{"formula": "Heusler YMgZn2", "xc": "r2SCAN meta-GGA", "plasma energy [eV]": 5.67, "rms Fermi velocity ⟨v_F²⟩^(1/2) [×10⁵ m/s]": 8.81, "resistivity–mean free path product (ρλ) [×10⁻¹⁶ Ω m²]": 13.6}